DFT results

ordered Ga1.25Al0.75NP (space group R3m), carbon-for-nitrogen substitution (C_N) (site 2 of 4), substituted fraction x = 1/12 by PBEsol => ΔE_sub 2.30 eV
Ca2HfO4 (space group Pbam), zirconium-for-hafnium substitution (Zr_Hf), substituted fraction x = 1/4 by AM05 (remark: doubtful: it includes the strain energy of another functional's geometry) => ΔE_sub 0.32 eV
layered perovskite SRO214, hydrogen-for-oxygen substitution (H_O) (next to 1 Ru), substituted fraction x = 1/20 by PBEsol => ΔE_sub 3.12 eV
Ag4GeSb3Te8 (space group R-3m), bromine-for-tellurium substitution (Br_Te) (next to 3 Ag and 3 Sb), substituted fraction x = 1/16 by HSE06 => ΔE_sub -0.30 eV
CrZnSF5 (space group P1), Hg substituting for Zn (4-fold site), 1 in 4 by rMS-RPBEl (remark: doubtful: it includes the strain energy of another functional's geometry) => ΔE_sub 2.29 eV
RhCu2In (space group P4/mmm), Ge substituting for In, 1 in 8 by PET-OMat-S (machine-learned potential) => ΔE_sub -0.14 eV
Ag2In4Sc (space group P4/mmm), cadmium-for-indium substitution (Cd_In), substituted fraction x = 1/16 by LDA (remark: doubtful: it includes the strain energy of another functional's geometry) => ΔE_sub 0.08 eV
Ag3AuSe2 (space group R32), cadmium-for-gold substitution (Cd_Au), substituted fraction x = 1/4 by PET-MAD-S 1.6 (machine-learned potential) => ΔE_sub -0.16 eV
As2BaO8Pt (space group C2/m), tin-for-arsenic substitution (Sn_As), substituted fraction x = 1/6 by BLYP (remark: doubtful: it includes the strain energy of another functional's geometry) => ΔE_sub 0.64 eV
B2BaO7Sb2 (space group R32), mercury-for-boron substitution (Hg_B), substituted fraction x = 1/6 by PBEsol => ΔE_sub 7.07 eV
L12 CrPt3 (space group Pm-3m), copper-for-platinum substitution (Cu_Pt), substituted fraction x = 1/24 by r2SCAN => ΔE_sub 0.13 eV
Cd5HgSe6 (space group Cm), arsenic-for-selenium substitution (As_Se) (site 4 of 6), substituted fraction x = 1/18 by SevenNet-0+D3(BJ) (machine-learned potential) => ΔE_sub 1.44 eV
Ga4Pd6Y (space group P-6m2), mercury-for-gallium substitution (Hg_Ga) (9-fold site), substituted fraction x = 1/12 by vdW-DF3-opt1 (remark: doubtful: it includes the strain energy of another functional's geometry) => ΔE_sub 2.00 eV
GaMn2Ta (space group P4/mmm), tin-for-gallium substitution (Sn_Ga), substituted fraction x = 1/8 by r2SCAN (remark: doubtful: the cells may be in different spin or electronic states, so their differences needn't come from the stated change) => ΔE_sub 0.32 eV
A15 SnV3 (space group Pm-3n), chromium-for-tin substitution (Cr_Sn), substituted fraction x = 1/8 by MACE-MPA-0 (machine-learned potential) => ΔE_sub 0.20 eV
YMn6Sn6 (Y166) (space group P6/mmm), iron-for-manganese substitution (Fe_Mn), substituted fraction x = 1/18 by PBEsol => ΔE_sub -0.09 eV
SrCo2PAs (space group I4mm), Rh substituting for Co, 1 in 10 by r2SCAN (remark: doubtful) => ΔE_sub -0.57 eV
La6GeTe5 (space group C2/m), Br substituting for Te (site 3 of 3), 1 in 15 by vdW-DF (remark: doubtful: it includes the strain energy of another functional's geometry) => ΔE_sub -0.06 eV
Pd7Ti (space group C2/m), gold-for-palladium substitution (Au_Pd) (next to 12 Pd), substituted fraction x = 1/28 by MACE-MPA-0 (machine-learned potential) => ΔE_sub -0.17 eV
Hf2ZrS3Se3 (space group R3), V substituting for Zr, 1 in 4 by r2SCAN+rVV10 => ΔE_sub 2.81 eV
Ag4Au4Pd (space group I4/mmm), lithium-for-silver substitution (Li_Ag), substituted fraction x = 1/12 by HSE06 => ΔE_sub -0.94 eV
enargite-type Cu3S4Sb, lithium-for-copper substitution (Li_Cu) (site 1 of 2), substituted fraction x = 1/12 by BEEF-vdW (remark: doubtful: it includes the strain energy of another functional's geometry) => ΔE_sub -1.85 eV
Pt2Si (diplatinum silicide) (space group P31m), niobium-for-platinum substitution (Nb_Pt) (4-fold site), substituted fraction x = 1/18 by PBEsol (remark: doubtful: a reported test of magnetic order or of stability may not show what is said of it) => ΔE_sub 1.42 eV
AgAl2CuTa2 (space group Pm), niobium-for-tantalum substitution (Nb_Ta) (next to 2 Ag, 7 Al, 3 Cu and 4 Ta), substituted fraction x = 1/12 by PBEsol => ΔE_sub -0.17 eV
As5ScY4 (space group I4/m), hafnium-for-scandium substitution (Hf_Sc), substituted fraction x = 1/4 by r2SCAN+SOC (remark: doubtful: it includes the strain energy of another functional's geometry) => ΔE_sub 0.70 eV
CuIn5S4Se4 (space group P-42m), Sb substituting for Se, 1 in 8 by PET-MAD-S 1.6 (machine-learned potential) => ΔE_sub 1.71 eV
titanite-type CaGe2O5 (space group C2/c), Ga substituting for Ge (6-fold site), 1 in 8 by PBEsol => ΔE_sub 1.50 eV
GeTiZr (space group I4/mmm), hafnium-for-titanium substitution (Hf_Ti), substituted fraction x = 1/10 by rev-vdW-DF2 (remark: doubtful: it includes the strain energy of another functional's geometry) => ΔE_sub 0.29 eV
chalcopyrite zinc silicon diarsenide (space group I-42d), indium-for-silicon substitution (In_Si), substituted fraction x = 1/8 by PBEsol => ΔE_sub 0.59 eV
SrB4O7 (strontium tetraborate) (space group Pmn21), fluorine-for-oxygen substitution (F_O) (site 3 of 4), substituted fraction x = 1/28 by SevenNet-0 (machine-learned potential) => ΔE_sub 0.97 eV
Cd7Se2Te5 (space group R3m), Hg substituting for Cd (site 4 of 7), 1 in 21 by MS1 (remark: doubtful: it includes the strain energy of another functional's geometry) => ΔE_sub 0.72 eV
GaIr2Y5 (space group Fmmm), tin-for-gallium substitution (Sn_Ga), substituted fraction x = 1/4 by PBEsol => ΔE_sub -0.65 eV